{"formula": "β-Ga1.5Al0.5O3/β-Al1.25In0.5Ga0.25O3 interface, (010) orientation, at the in-plane lattice constant of β-Ga2O3", "xc": "a dielectric-dependent hybrid + SOC", "remark": "this method failed a lab check: barrier for holes", "valence band lineup (first layer measured from the second layer) [eV]": 0.213}
{"formula": "largely disordered LaTi on top of a-Al2O3", "xc": "r2SCAN", "remark": "a learned potential made the glass", "vacuum work function of the separated metal slab [eV]": 2.768, "unrelaxed work of separation [J m⁻²]": 4.062}
{"formula": "SrSn0.25Hf0.75O3/LaLuO3 interface, (001) orientation, at the in-plane lattice constant of SrSn0.25Hf0.75O3", "xc": "a dielectric-dependent hybrid + SOC", "valence band lineup (first layer measured from the second layer) [eV]": -0.966, "calculated band gap E_g of the first layer [eV]": 6.666, "calculated band gap E_g of the second layer [eV]": 6.581}
{"formula": "tetragonal LaOCl(001) covered by tetragonal ZrSiS(001)", "xc": "r2SCAN+rVV10", "shortest film–substrate distance [angstrom]": 3.29, "interface dipole potential step ΔV [eV]": 0.00}
{"formula": "epitaxial Sr0.25Ba0.75O/Si(001) interface, with 0 added O atoms", "xc": "r2SCAN with dielectric-dependent hybrid r2SCAN band edges", "remark": "this method failed its lab check", "hole barrier height [eV]": 2.66, "E_c(insulator) − E_v(semiconductor) [eV]": 1.84}
{"formula": "TaN(10-10) (P-6m2)/hexagonal CuAlO2(10-10) contact", "xc": "r2SCAN+rVV10 with HSE06 band edges", "remark": "this method failed a lab check: a barrier's change between two metals on one substrate", "n-type Schottky barrier height [eV]": 2.24, "p-type Schottky barrier height [eV]": 1.26}
{"formula": "orthorhombic CaBr2(110) with a cubic GaP(110) overlayer", "xc": "r2SCAN+rVV10 with HSE06 band edges", "valence band lineup (film measured from the substrate) [eV]": 2.24, "conduction band lineup (film measured from the substrate) [eV]": -1.43}
{"formula": "Sc(0001) on VB(101) (CrB structure)", "xc": "r2SCAN+rVV10", "interfacial cleavage energy [J m⁻²]": 3.86, "W_ad (capped at 2γ_metal) [J m⁻²]": 3.00, "contact angle θ [deg]": 0, "interfacial distance [angstrom]": 1.81}
{"formula": "LaZn5/ZnO(0001) interface", "xc": "r2SCAN", "specific interface energy γ_i [J m⁻²]": -0.87}
{"formula": "orthorhombic YCuS2(100) covered by hexagonal Nd(0001)", "xc": "r2SCAN+rVV10", "remark": "this method failed a lab check: work of separation", "work of separation (WoS) [J m⁻²]": 1.33}
{"formula": "interface between Ni(111) and rutile-structured SnO2(101)", "xc": "r2SCAN+rVV10 with HSE06 band edges", "n-type Schottky barrier height [eV]": 0.10}
{"formula": "cubic LaMg(100) covered by cubic LuMg(100)", "xc": "r2SCAN+rVV10", "work of separation (WoS) [J m⁻²]": 1.74, "shortest film–substrate distance [angstrom]": 3.06, "work function of the film minus that of the substrate [eV]": -0.27}
{"formula": "In0.6875Al0.3125As0.875P0.125/In0.875Ga0.125As0.125P0.875 on InP(001)", "xc": "HSE06 + SOC", "conduction band lineup (second layer measured from the first layer) [eV]": -0.064, "valence band lineup (first layer measured from the second layer) [eV]": 0.190, "calculated band gap E_g of the first layer [eV]": 1.113, "calculated band gap E_g of the second layer [eV]": 1.239}
{"formula": "P-4m2 AlGaAs2(112) [zincblende (110)] on P-4m2 AlInP2(100) [zincblende (110)], fit 4", "xc": "r2SCAN+rVV10 with dielectric-dependent hybrid r2SCAN band edges", "remark": "not checked against measurements", "valence band lineup (film measured from the substrate) [eV]": 0.43, "conduction band lineup (film measured from the substrate) [eV]": -0.09}
{"formula": "NiZn/GaAs(001) interface", "xc": "r2SCAN", "specific interface energy γ_i [J m⁻²]": 0.95}
{"formula": "Ir3V on amorphous HfO2", "xc": "r2SCAN", "remark": "a learned potential made the glass; this method failed a lab check: effective work function on HfO₂", "effective work function [eV]": 4.611}
{"formula": "LaAlO3/BiAlO3 on LSAT(001)", "xc": "a dielectric-dependent hybrid + SOC", "valence band lineup (first layer measured from the second layer) [eV]": -0.526, "calculated band gap E_g of the first layer [eV]": 5.449, "calculated band gap E_g of the second layer [eV]": 2.878}
{"formula": "PdSn/InGaP2(001) interface", "xc": "r2SCAN", "specific interface energy γ_i [J m⁻²]": 0.80}
{"formula": "crystalline ScTaN2 on top of a-HfO2", "xc": "r2SCAN", "remark": "a learned potential made the glass; this method failed its lab check", "effective work function [eV]": 3.429}
{"formula": "cubic ZnTe(111)B with a tetragonal BaSe3(100) overlayer", "xc": "r2SCAN+rVV10 with HSE06 band edges", "valence band lineup (film measured from the substrate) [eV]": -0.59, "conduction band lineup (film measured from the substrate) [eV]": -0.76}
{"formula": "crystalline HfN on amorphous HfO2 with 2 O/nm² between them", "xc": "r2SCAN with HSE06 band edges", "remark": "a learned potential made the glass; doubtful", "p-type Schottky barrier height [eV]": 4.312}
{"formula": "tetragonal CoSn2(110) covered by cubic ZrW2(111)", "xc": "r2SCAN+rVV10", "work of separation (WoS) [J m⁻²]": 4.44, "shortest film–substrate distance [angstrom]": 2.49, "work function of the film minus that of the substrate [eV]": 0.70}
{"formula": "a-Zn0.9Sr0.1O/GaN interface", "xc": "r2SCAN with hybrid band edges", "remark": "a learned potential made the glass; this method failed a lab check: barrier for electrons", "electron barrier height [eV]": -0.329}
{"formula": "Rh(111) on Y2SiO5(−111) (X2 oxyorthosilicate structure)", "xc": "r2SCAN+rVV10 with HSE06 band edges", "n-type Schottky barrier height [eV]": 3.19}
{"formula": "W5Si3/InGaAs2(110) interface", "xc": "r2SCAN", "specific interface energy γ_i [J m⁻²]": 1.60}
{"formula": "I4/mcm Ta2B(101) on R-3m Bi2Te2Se(0001)", "xc": "r2SCAN+rVV10", "remark": "this method failed a lab check: work of separation", "work of separation (WoS) [J m⁻²]": 2.00}
{"formula": "orthorhombic CaAg(010)/trigonal Li2ZrF6(10-10) contact", "xc": "r2SCAN+rVV10 with HSE06 band edges", "remark": "this method failed a lab check: a barrier's change between two metals on one substrate", "n-type Schottky barrier height [eV]": 0.52, "p-type Schottky barrier height [eV]": 8.47}
{"formula": "MoSSe on MoSeTe", "xc": "HSE06 with r2SCAN's spin-orbit shift", "calculated band gap E_g of the bottom layer [eV]": 1.592, "calculated band gap E_g of the top layer [eV]": 1.938}
{"formula": "monoclinic Ag2SiS3(001) with an orthorhombic AgCd2GaS4(100) overlayer", "xc": "r2SCAN+rVV10 with HSE06 band edges", "valence band lineup (film measured from the substrate) [eV]": 0.05, "conduction band lineup (film measured from the substrate) [eV]": -0.23}
{"formula": "PdSn/InAlP2(110) interface", "xc": "r2SCAN with HSE06 band edges", "remark": "this method failed its lab check", "n-type Schottky barrier height [eV]": 1.19, "p-type Schottky barrier height [eV]": 1.05}
{"formula": "amorphous SiO2/largely crystalline HfO2 with an oxide layer of 50% Nb and 50% Zr, at 10.9×10¹⁴ cations/cm²", "xc": "r2SCAN with HSE06's opening", "remark": "a learned potential made the glass; this method failed its lab check", "calculated band gap of the slab [eV]": 4.269}
{"formula": "orthorhombic MoO3(100) covered by rhombohedral Bi(0001)", "xc": "r2SCAN+rVV10", "shortest film–substrate distance [angstrom]": 2.93, "interface dipole potential step ΔV [eV]": -2.59}